Computed values

DFT-PBE predicts that orthorhombic CoFeB (No. 46) has a calculated band gap of 0.00 eV.
DFT (LDA) gives SnGeTe2 (Pmn21) (at 3 GPa) a calculated band gap of 0.00 eV.
DFT (LDA) gives orthorhombic SnZn2Se3 (No. 71) a calculated band gap of 0.00 eV.
DFT-HSE06 predicts that cubic Cs2SiF6 (No. 225) (under uniaxial strain of +2% in the [111] direction, other dimensions fixed) has a calculated band gap of 9.31 eV.
HSE06@PBE predicts that Al3GaS6 (R3) (+0.75% uniaxial strain along [0001]) has a calculated band gap of 2.68 eV.
HSE06@PBE predicts that orthorhombic Ta2O5 (No. 59) (under biaxial strain of +1% in the (001) plane) has a calculated band gap of 3.93 eV. Measurements on unstrained Ta2O5 (phase not stated) find a band gap of 4.2 eV (300 K).
DFT (LDA) gives monoclinic ordered PdGe0.5Si0.5 (No. 8) (in the Ni2GeSi lattice) a calculated band gap of 0.00 eV.
DFT-HSE06 gives a free-standing 2D crystal of MoS2 (ε_biax = +2% in plane) a calculated band gap of 1.92 eV.